La3LuAl4O12 (space group Im-3m) by AM05 (remark: doubtful: it includes the strain energy of another functional's geometry) → energy of mixing from LaAlO3 and LuAlO3 in the Pm-3m structure 3.885 meV/atom